Computed values

* HfZrO4 (space group Pc), F on O's site next to Sr on Hf's site, polar orthorhombic phase, Hf and Zr in alternate (001) planes, charge 0, spin 1/2, on the O site with 2 Hf and 1 Zr at a mean 2.11 Å, about C1 symmetry, nucleus: Sr with 1 F at 2.25 Å and 7 O at 2.31 to 3.13 Å, part of the defect, 4.67 Å from the atom with the most spin: HSE06 (remark: this charge is never the stable one; the defect's images may have set the spin's place) quadrupole coupling eQVzz/h of ⁸⁷Sr -21.5 MHz, field-gradient asymmetry η 0.87, net spin on the atom (in its Voronoi cell) 0.007 electrons, net s spin on the atom (in its PAW sphere) 0.001 electrons, net p spin on the atom (in its PAW sphere) 0.005 electrons, net d spin on the atom (in its PAW sphere) 0.002 electrons
* hexagonal La2O3, N(O)-Sr(La) complex, charge +3, spin 1/2, on the O site with 4 La at a mean 2.39 Å, about C1 symmetry, nucleus: Sr with 7 O at 2.42 to 2.86 Å and 1 N at 2.66 Å, part of the defect, 2.66 Å from the atom with the most spin: HSE06 (remark: the sign means little, as η is near 1) quadrupole coupling eQVzz/h of ⁸⁷Sr 25.4 MHz, field-gradient asymmetry η 0.90
* m-ZrO2, C(O)-Sr(Zr) complex, charge +1, spin 1/2, on the O site with 3 Zr at a mean 2.09 Å, about C1 symmetry, nucleus: Sr with 6 O at 2.31 to 2.44 Å and 1 C at 2.54 Å, part of the defect, 2.54 Å from the atom with the most spin: HSE06 (remark: this charge is never the stable one) quadrupole coupling eQVzz/h of ⁸⁷Sr 86.8 MHz, field-gradient asymmetry η 0.40, net spin on the atom (in its Voronoi cell) 0.013 electrons, net s spin on the atom (in its PAW sphere) -0.001 electrons, net p spin on the atom (in its PAW sphere) 0.001 electrons, net d spin on the atom (in its PAW sphere) 0.011 electrons